Calculated properties

HSE06 gives Hf2 Mg1 Pt2 in Immm a computed VBM–CBM gap of 0.00 eV.
PBEsol predicts that F6 Hg1 Rb2 Zn1 in Fm-3m (remark: doubtful) has a hole effective mass mh* harmonically averaged over directions of 0.938 m_0.
HSE12s predicts that Pt1 V2 Zn5 in C222 (remark: doubtful: the cell isn't fully relaxed) has an atomic volume of 15.3 Å³ per atom.
r2SCAN predicts that KNaBa2Br6 in R3 (+1.5% biaxial strain in the (0001) plane) has a minimum optical phonon frequency ω_min at the Γ point (imaginary modes negative) of 42.96 cm^-1, a relative permittivity εr (electronic contribution, averaged over directions) of 2.656, a directionally averaged long-wavelength refractive index of 1.630 and a signed birefringence (nε − nω) of -0.014.
SevenNet-l3i5 (machine-learned potential) predicts that white tin (tin) (+1.5% [100] uniaxial strain, lateral dimensions fixed) has a minimum optical phonon frequency ω_min at the Γ point (imaginary modes negative) of 40.88 cm^-1.
PBEsol gives B2 Pd1 Ti2 in Cmmm (remark: without LO-TO splitting) a highest Γ-point phonon frequency of 843 cm^-1.
PBEsol predicts that Si1 Te1 Y2 in P4/mmm has a minimum optical phonon frequency ω_min at the Γ point (imaginary modes negative) of 67.37 cm^-1.
optB88-vdW predicts that Hg3 S4 Sb1 in P-43m has a heat of formation of -0.07 eV per atom.
B3LYP predicts that InAlPSb in Pmm2 has an atomic volume of 28.1 Å³ per atom.
r²SCAN+D3(BJ) gives Nb2S in P4/nmm (+3% uniaxial strain along [110]) a minimum optical phonon frequency ω_min at the Γ point (imaginary modes negative) of 61.04 cm^-1.
HSE06 predicts that Au4 Cu1 in I4/mmm has a heat of formation of -0.04 eV per atom.
MACE-MPA-0 (machine-learned potential) gives Nb4PdAg in Cmmm (remark: without LO-TO splitting) a highest Γ-point phonon frequency of 194 cm^-1.
r2SCAN predicts that InAl2NP2 in I-4m2 (-3% uniaxial strain along [001]) has an a-axis length of 3.766 Å, a c of 14.86 Å, a theoretical density of 3.856 g/cc, a mean NN distance of 2.200 Å, a minimum first-shell distance around P of 2.318 Å and a maximum first-shell P–neighbour separation r_max of 2.472 Å.
r2SCAN predicts that Ca2 Mg6 Sb6 Sr1 in P-31m has a hole effective mass mh* harmonically averaged over directions of 0.268 m_0, a highest phonon frequency at q = 0 for the cell used in the calculation of 258.8 cm^-1 and a formation energy referenced to the P-3m1 phases of CaMg2Sb2 and SrMg2Sb2 of 3.829 meV/atom.
PBEsol gives BeCu2 in I4/mmm (remark: doubtful) a mean Fermi velocity ⟨vF⟩ of 9.841 10⁵ m/s.
PET-OMat-S (machine-learned potential) gives Hf1 Nb4 Ta3 in P4/mmm a heat of formation of 0.04 eV per atom.